First-principles data

According to G0W0 with spin-orbit coupling, ordered Mg$_{0.75}$Zn$_{0.25}$Te [P-43m] has a calculated E$_{gap}$ of 3.18 eV.
At the r2SCAN+rVV10 with HSE06 band edges level, Pbam PbZrO3(001) on C2/m Ga4GeO8(001) shows a valence band offset (PbZrO$_3$ relative to Ga$_4$GeO$_8$) of 0.797 eV and a conduction band offset (PbZrO$_3$ relative to Ga$_4$GeO$_8$) of 0.0830 eV.